Calculated properties

Task: estimate the LDA result for Au2Cu [I4/mmm].
Answer: volume 15.0 Å3/atom

Q: What does GGA-PBEsol give for NaBiS2 [I4_1/amd]?
A: The volume is 22.9 Å3/atom.